r²SCAN+rVV10 gives the etch step *Ga + *NH2 + HF(g) + H2O(g) → *Ga-F + H2O(g) + NH3(g) (HF turning NH2 into NH3, with H2O as the proton's relay) on GaN(0001), with NH2 on three in four of the top Ga atoms and NH3 on the rest (1.05 nm² cell) (remark: the polar slab has an unscreened field) a Ga-F distance in the product between the atoms that were meant to bond of 3.63 Å.